First-principles data

## Ga2GeS (space group R-3m), on the lattice of Sc2GeS
r2SCAN results
mean distance to the closest neighbouring atom: 2.689 Å
mean distance d_avg of the 6 nearest atoms from the Ga site: 2.691 Å

## PtAlSi (space group F4̄3m)
HSE06 results
remark: doubtful: it includes the strain energy of another functional's geometry
formation energy from the elements: -0.85 eV atom⁻¹

## BaSrInRh₃O₈ (space group R3m)
mBEEF results
remark: doubtful: the cell and its end members may not have kept one structure
excess enthalpy over a mechanical mixture of R3m Sr₂InRh₃O₈ and R3m Ba₂InRh₃O₈: 11.33 meV/atom

## LuInGa2N4 (space group I-4)
r2SCAN results
calculated density: 7.428 g/cc
mean distance to the closest neighbouring atom: 2.018 Å
lattice parameter a: 4.824 Å
lattice parameter c: 9.324 Å
mean distance d_avg of the 4 nearest atoms from the Lu site: 2.182 Å